Computed values

PBE predicts that AuCaZn [Pnma] has a net magnetic moment of 0.0 μB per atom.